Calculated properties

Compound, System, Method, Result
sapphire (Al2O3), "Si incorporated on the Al sublattice, q = -1", r²SCAN, Bader charge of Al (mean over 3 atoms 4.0 Å from the defect's centre) 2.50 e; Bader charge of O (one atom 4.5 Å from the defect's centre) -1.67 e
wurtzite AlN, "Hg incorporated on the Al sublattice, charge -1, atom: Al with 4 N at 1.83 to 1.91 Å, 3.1 Å from the defect", r²SCAN, Bader charge of Al (ground state) 2.40 e; change in the Bader charge of Al (from the perfect crystal) 0.00 e